Simulation summary

Nb4N3 in I4/mmm, no. 139, Ti solute, rich limits set by the pure elements or spontaneous vacancies, ignoring other compounds / PBEsol on r²SCAN geometries (remark: the same calculation in r2SCAN missed its lab check) / equilibrium Ea for Nb-vacancy-assisted diffusion from the ground-state site, Nb-rich 5.81 eV / equilibrium Ea for Nb-vacancy-assisted diffusion from the ground-state site, N-rich 3.77 eV
NbN in P-6m2, dissolved Zn, rich limits set by the pure elements or spontaneous vacancies, ignoring other compounds / r²SCAN (remark: this method missed its lab check) / equilibrium Ea for Nb-vacancy-assisted diffusion from the ground-state site, Nb-rich 5.45 eV / equilibrium Ea for N-vacancy-assisted diffusion from the ground-state site, Nb-rich 6.43 eV / equilibrium Ea for Nb-vacancy-assisted diffusion from the ground-state site, N-rich 2.79 eV / equilibrium Ea for N-vacancy-assisted diffusion from the ground-state site, N-rich 14.40 eV
Nb2N in P-31m, no. 162, Zn solute, rich limits set by the pure elements or spontaneous vacancies, ignoring other compounds / RPBE on r²SCAN geometries (remark: the same calculation in r2SCAN missed its lab check) / equilibrium Ea for Nb-vacancy-assisted diffusion from the ground-state site, Nb-rich 5.43 eV / equilibrium Ea for Nb-vacancy-assisted diffusion from the ground-state site, N-rich 4.21 eV